Formula, Space group, Functional, Calculated bandgap energy [eV]
ZnHg₃Ge₂Te₈, "C2, #5", HSE06, 0.78